Crystal, Symmetry, System, Method, Mean radial shift ⟨Δr⟩ of the defect's first neighbours (negative if inward) [angstrom], Maximum host-atom displacement [angstrom]
ordered InSe0.625S0.375, "Pm, No. 6", "neutral S vacancy (V_S) (site 3 of 3), calculated in a cell of 32 atoms", PBE+D3(BJ), -0.221, 0.409
CdGa2O4 spinel, -, "neutral antisite Ga on the Cd sublattice (Ga_Cd), calculated in a cell of 28 atoms", PBEsol, -0.201, 0.204